Simulation summary

## KAgSe (P4/nmm), Au substituting for Ag, 1 in 8
LDA results
remark: doubtful: it includes the strain energy of another functional's geometry
energy of substitution: 0.54 eV

## LaCoN₃ (C2/m)
r²SCAN results
volume: 15.7 Å^3/atom

## BeZnS₂ (Pna2₁), Cu at the Zn position, sublattice concentration 1/8
PBEsol+SOC results
remark: doubtful: the moment doesn't fit the electron count, so bands are partly filled on this k-mesh
net spin magnetic moment per cell: 0.803 μB
largest local spin magnetic moment μ_spin: 0.267 μB
largest single-atom μ_orb (magnitude): 0.047 μB

## Sr₂Zn₃Al₄Si (P-4m2), neutral Si antisite on the Zn site (4-fold site), 30-atom supercell, elemental reference states
PET-MAD-S 1.6 (machine-learned potential) results
formation energy E_f: 0.12 eV

## Ca₂PtP, (010)-oriented film, ca. 9 Å thick, in the ordered crystal's own setting, outermost Ca sites occupied by Ba
LDA results
work function: 2.70 eV

## Pt₃Pd₃Ge₂Si (P-6), Ga at the Si position, 16.7% Ga substitution
MVS results
average DOS within approximately ±0.4 eV of the Fermi level: 0.219 states/eV per atom

## RhCu₅ (Pm)
LDA results
average DOS within approximately ±0.4 eV of the Fermi level: 0.578 states/eV per atom

## BaSrIn4P4 (P2/m)
LDA results
formation energy: -0.65 eV per atom

## Nb₄IrPd₃Si₄ (Pm), Ga at the Si position (site 4 of 4), sublattice concentration 1/8
HSE results
average DOS within approximately ±0.4 eV of the Fermi level: 0.367 states/eV per atom

## Sn₃PtS₈ (P-3m1)
HSE06+D3 results
volume: 22.1 Å^3/atom

## MnCo₃B₂ (Fmm2)
MACE-MPA-0 (machine-learned potential) results
bulk elastic modulus: 191 GPa

## La₃Ru₂Cu₄ (C2/m)
optB88-vdW results
average DOS within approximately ±0.2 eV of the Fermi level: 0.634 states/eV per atom